First-principles data

* amorphous Al2O3 with 7.2 OH per nm², surface O atom (bonded to H and 2 Al; donating an H bond to O; 2.5 Å below the adsorbate-free surface's top heavy atom) beside intact adsorbed Hf(OEt)4, coverage 0.45 per nm²: r2SCAN+rVV10 (remark: one small patch, and a learned potential made the glass; the surface is metastable, as it has a lower form; a bond of the surface opens) oxygen–hydrogen bond length 1.01 angstrom, oxygen–aluminum bond length 1.80 angstrom, H···acceptor distance of the hydrogen bond donated to O 1.66 angstrom